Calculated properties

trigonal Cu2AsCl (#156) by r²SCAN+D3(BJ) → mean atomic volume 16.7 Å³ per atom
monoclinic VNbO4 (#11), +2.25% [001]/[100] shear strain by HSE06 → magnetization M 0.33 μB/atom
Cd4SSe2Te (P-4m2), -0.5% uniaxial strain along [001] by HSE06 → theoretical E_g (direct) 1.368 eV, ΔE vs. the undeformed cell 0.578 meV/atom, uniaxial tensile stress (negative in compression) -0.139 GPa
monoclinic C16H6F4N2O2 (#14), at 6 gigapascals by optPBE-vdW → theoretical band-gap energy 0.84 eV